Al₃Cu₄ (space group No. 12) by AM05 → density of electronic states g(E) within roughly 0.2 eV on either side of the Fermi level 0.271 states/eV per atom
Ga₂ScY₅O₂ (space group No. 38) by SOGGA → density of electronic states g(E) within roughly 0.2 eV on either side of the Fermi level 0.723 states/eV per atom
CaAg2Ge2 (space group I4/mmm), +3% biaxial strain in the (001) plane by r²SCAN → density of electronic states g(E) within roughly 0.2 eV on either side of the Fermi level 0.295 states/eV per atom, elastic strain energy 10.65 meV atom⁻¹, average in-plane stress (σxx + σyy)/2 (tensile > 0) 2.613 GPa
NiAs-type molybdenum mononitride by LDA → density of electronic states g(E) within roughly 0.2 eV on either side of the Fermi level 0.447 states/eV per atom, average electron speed at the Fermi level 7.198 10⁵ m/s
Co₂Rh₃Ru (space group No. 156) by PBEsol → density of electronic states g(E) within roughly 0.2 eV on either side of the Fermi level 1.264 states/eV per atom, degree of spin polarisation around EF -16.20 %, maximum local spin moment 1.696 Bohr magnetons
GaPd₂La (space group No. 194) by BLYP → density of electronic states g(E) within roughly 0.2 eV on either side of the Fermi level 0.547 states/eV per atom
ordered Hf₀.₅Ti₂.₅Sn₂ (space group No. 83), +1.5% biaxial strain in the (001) plane by r²SCAN → density of electronic states g(E) within roughly 0.2 eV on either side of the Fermi level 0.843 states/eV per atom, elastic strain energy 5.085 meV atom⁻¹, average in-plane stress (σxx + σyy)/2 (tensile > 0) 3.034 GPa
AgIn2LaBi2 (space group P-3m1) by TASK → density of electronic states g(E) within roughly 0.2 eV on either side of the Fermi level 0.529 states/eV per atom
Ti₃Hf₂CN₄ (space group No. 107) by PBEsol → density of electronic states g(E) within roughly 0.2 eV on either side of the Fermi level 0.360 states/eV per atom
MoSrS₃ (space group No. 221), at 1.5 GPa by HSE06 → density of electronic states g(E) within roughly 0.2 eV on either side of the Fermi level 0.421 states/eV per atom
Ge₂S₂SeTe (space group No. 6), +1.5% biaxial strain in the (100) plane, other dimensions held by r2SCAN+D3(BJ) → density of electronic states g(E) within roughly 0.2 eV on either side of the Fermi level 0.246 states/eV per atom, average in-plane stress (σxx + σyy)/2 (tensile > 0) 2.212 GPa
MoHf₂Se₄Te₂ (space group No. 187) by HSE06 → density of electronic states g(E) within roughly 0.2 eV on either side of the Fermi level 0.153 states/eV per atom